{"compound": "Li5Tl4Ag4Zn2In5S20", "space_group": "I-4", "system": "neutral Ag vacancy, Ag-rich", "method": "r2SCAN+rVV10", "formation energy E_f [eV]": 1.60}